Calculations on the reaction GeH4 → GeH3* + H* (with the H going to the surface's O, opening one of the surface's Si-O bonds) on a-SiO2 with a surface OH coverage of 4.1 per nm² (1.45 nm² cell) with r2SCAN+rVV10 (remark: one patch of a glass that a learned potential made; the reference surface relaxed to a lower form; the slab has a lower form) yield a length of the H-O bond created by the reaction, measured in the product of 0.97 Å and a length of the Ge-Si bond created by the reaction, measured in the product of 2.37 Å.